- gas-phase dissociation BMe2Ph → BMe2 + Ph: ωB97M-V//ωB97X-D3(BJ) (remark: not checked against measurements) dissociation energy at 0 K 5.04 eV
- gas-phase dissociation Ru(MeCp)H → Ru(MeCp) + H: CCSD(T)//ωB97X-D3(BJ) (remark: not checked against measurements; some of this molecule's thresholds have a large triples correction) dissociation energy at 0 K 3.33 eV
- gas-phase dissociation ZrCp(NH2)2 → ZrCp(NH2) + NH2: CCSD(T)//ωB97X-D3(BJ) (remark: not checked against measurements) dissociation energy at 0 K 4.39 eV
- the gas-phase dissociation GaCl2(NMe3) → GaCl2 + NMe3: CCSD(T)//ωB97X-D3(BJ) (remark: not checked against measurements) dissociation energy at 0 K 1.32 eV
- gas-phase dissociation LaCp2H → LaCp2 + H: PBE0-D3(BJ)//ωB97X-D3(BJ) (remark: not checked against measurements) dissociation energy at 0 K 2.76 eV
- reaction ZrCl₃(NSi₂H₆)(g) → ZrCl₂(NSi₂H₆)(g) + Cl(g): CCSD(T)//ωB97X-D3(BJ) (remark: not checked against measurements) dissociation energy at 0 K 5.00 eV
- gas-phase dissociation WO2(NEt2)2 → WO2(NEt2) + NEt2: B2GP-PLYP-D3(BJ)//ωB97X-D3(BJ) (remark: not checked against measurements) dissociation energy at 0 K 4.08 eV
- TiCl₄(AsH₃) → TiCl₄ + AsH₃ (gas phase): CCSD(T)//ωB97X-D3(BJ) (remark: not checked against measurements; some of this molecule's thresholds have a large triples correction) dissociation energy at 0 K 0.02 eV
- VCl₃(NiPr₂) → VCl₃ + NiPr₂ (gas phase): r²SCAN-D4//ωB97X-D3(BJ) (remark: not checked against measurements) dissociation energy at 0 K 2.98 eV
- the gas-phase dissociation TeMe(NiPr2) → TeMe + NiPr2: PBE0-D3(BJ)//ωB97X-D3(BJ) (remark: not checked against measurements) dissociation energy at 0 K 1.63 eV
- gas-phase dissociation TeH(OtBu) → Te(OtBu) + H: r²SCAN-D4//ωB97X-D3(BJ) (remark: not checked against measurements) dissociation energy at 0 K 2.53 eV
- gas-phase dissociation Pt(CO)2(thf) → Pt(CO)(thf) + CO, thf: tetrahydrofuran: PBE0-D3(BJ)//ωB97X-D3(BJ) (remark: not checked against measurements) dissociation energy at 0 K 0.98 eV